DFT results

| Compound | Method | Remark | Result |
|---|---|---|---|
| L10 NbIr (101) on a cubic LaSb (100) substrate | r²SCAN+rVV10 | - | work of separation 2.33 J/m²; shortest distance across 2.80 Å; contact potential 0.392 eV |
| NiAl (110)/BaO-terminated BaZrO3 (001) interface | r²SCAN+rVV10 | this method failed a lab check: a work of adhesion's change between two substrates | work of separation 0.860 J/m²; work of adhesion (at most twice the metal's surface energy) 0.864 J/m²; contact angle 125 degrees |
| tetragonal Ba2PbO4 (110) on a TiO2 (110) [P42/mnm] substrate | r²SCAN+rVV10 | - | work of separation 1.52 J/m²; shortest distance across 1.80 Å; interface dipole -1.29 eV |
| tetragonal MoSi2 (001) on a monoclinic Co2Al9 (001) substrate | r²SCAN+rVV10 | - | work of separation 3.34 J/m²; shortest distance across 2.09 Å; contact potential 0.211 eV |
| cubic NiAl (110) on a monoclinic TaSb2 (20-1) substrate, coincidence cell 3 | r²SCAN+rVV10 | - | work of separation 1.84 J/m²; shortest distance across 2.46 Å; contact potential 0.0263 eV |
| Pm-3m MgPd(110) on Fd-3m Ge(110) | r²SCAN+rVV10 | this method failed a lab check: work of separation | work of separation 2.18 J/m² |
| tetragonal Nb3B2 (110) on a cubic TiC (100) substrate | r²SCAN+rVV10 | - | work of separation 3.66 J/m²; shortest distance across 2.16 Å; contact potential 0.199 eV |
| fcc Ni (110) on a CaFe2O4-type SrY2O4 (001) substrate | r²SCAN+rVV10 | this method failed a lab check: work of separation | work of separation 1.61 J/m² |
| bcc V (110) on a cubic Fe (110) substrate | r²SCAN+rVV10 | - | work of separation 6.06 J/m²; shortest distance across 2.52 Å; contact potential 0.228 eV |
| cubic CsF (100) on a cubic CsAu (100) substrate | r²SCAN+rVV10 | - | work of separation 0.249 J/m²; shortest distance across 2.89 Å; interface dipole 0.358 eV |
| Pnnm InS(010) on Pm-3m SrZrO3(110), fit 2 | r²SCAN+rVV10 | - | work of separation 1.12 J/m²; shortest distance across 2.09 Å; interface dipole 1.50 eV |
| perovskite LaLuO3 (100) on a tetragonal MnF2 (100) substrate | r²SCAN+rVV10 | - | work of separation 1.54 J/m²; shortest distance across 1.95 Å; interface dipole -0.821 eV |
| cubic NdSe (100) on a rhombohedral HgIn (11-20) substrate | r²SCAN+rVV10 | - | work of separation 1.33 J/m²; shortest distance across 3.24 Å; contact potential -1.66 eV |
| C15 YRh2 (111) on a fcc Au (111) substrate, coincidence cell 2 | r²SCAN+rVV10 | - | work of separation 3.24 J/m²; shortest distance across 2.73 Å; contact potential -1.60 eV |
| cubic MgSe (100) on a rhombohedral KPrTe2 (0001) substrate | r²SCAN+rVV10 | - | work of separation 0.194 J/m²; shortest distance across 3.28 Å; interface dipole 0.614 eV |
| orthorhombic LiC (101) on a cubic GaAs (110) substrate | r²SCAN+rVV10 | - | work of separation 0.538 J/m²; shortest distance across 2.03 Å; interface dipole -1.30 eV |